According to the study of doping limits (r2SCAN, against HSE06's band edges), CaMg9Si10As20 (C2) has a n-type doping limit below the conduction-band bottom of 0.57 eV, a p-type doping limit above the valence-band top of 0.60 eV and a lower doping limit of 0.57 eV.

According to r2SCAN meta-GGA, Ac5Si3 (P63/mcm) has a formation energy of -0.52 eV per atom.

At the r2SCAN meta-GGA level, PdGa5Al3O14 (Cm) shows a formation energy of -2.26 eV per atom.

At the RPBE level, the Ni2Pt (101) surface (Immm) (slab: large) shows an adsorption energy of H by RPBE of -0.30 eV, an adsorption energy of O by RPBE of 0.85 eV and an adsorption energy of H less that of O by RPBE of -1.16 eV.